Cs2LiGaI6 in P4/mmm, No. 123 was studied in PBEsol, where its volumetric mass density equals 4.777 g/cm^3, its ⟨dNN⟩ equals 3.032 Å, its a-axis length equals 5.750 Å, its cell parameter along the c axis equals 11.61 Å and its average first-shell bond length around the I site equals 2.836 Å.
PbSi2N4 in I-42d, No. 122 was studied in LDA, where its directionally averaged hole effective mass (harmonic mean) equals 3.314 m_0.
AlTaO2Se2 in Cmmm was studied in PBEsol, where its a-axis length equals 6.381 Å, its lattice constant b equals 8.613 Å, its cell parameter along the c axis equals 3.346 Å, its volumetric mass density equals 7.185 g/cm^3 and its ⟨dNN⟩ equals 2.145 Å.
Within PBE, Mo3Al in Fm-3m, No. 225 is found to have an elastic stiffness constant C44 of 100.8 GPa, a Poisson's ratio (Hill) of 0.365, a longitudinal sound velocity vl (polycrystalline) of 5.971 km s⁻¹, a S-wave velocity of the polycrystalline material of 2.756 km s⁻¹ and a θD^el of 370.6 K.
Pb3MgSnS5 in I4mm, No. 107 (biaxially strained by +3% in the (100) plane) was studied in PBEsol, where its strain energy equals 11.46 meV per atom and its avg. in-plane stress (+ = tension) equals 2.353 GPa.
Within PET-OMat-S (machine-learned potential), ZrNbMo2N4 in P2/m (+0.75% biaxial strain in the (001) plane) is found to have a strain energy of 1.902 meV per atom and an avg. in-plane stress (+ = tension) of 3.649 GPa.
Ta2WAl9 in Fmmm was studied in WC (remark: doubtful: it includes the strain energy of another functional's geometry), where its formation energy equals -0.25 eV/atom.
Within PBEsol, Y3Sc2In3N8 in Cm, No. 8 (biaxially strained by +3% in the (010) plane) is found to have a strain energy of 25.49 meV per atom and an avg. in-plane stress (+ = tension) of 10.31 GPa.
Mn6FeNi7 in P4/mmm, No. 123 (biaxially strained by -1.5% in the (001) plane) was studied in PBE, where its a-axis length equals 2.886 Å, its cell parameter along the c axis equals 20.73 Å, its volumetric mass density equals 7.658 g/cm^3, its ⟨dNN⟩ equals 2.517 Å, its shortest bond length from Fe to its first coordination sphere equals 2.482 Å and its longest Fe–neighbour distance in the first coordination sphere equals 2.482 Å.
Cs2LiInBr6 in I4/mmm, No. 139 was studied in PBEsol, where its volume equals 32.2 Å3/atom.
Within LDA, LaBiAl2O6 in R32 is found to have a formation energy of -2.97 eV/atom.
Within optB86b-vdW, WVS2Se2 in P3m1, No. 156 (at a pressure of 1.5 GPa) is found to have a DOS near EF (about ±0.2 eV) of 0.303 states/eV per atom, a degree of spin polarisation around EF of -34.91 % and a largest on-site spin moment of 0.707 μB.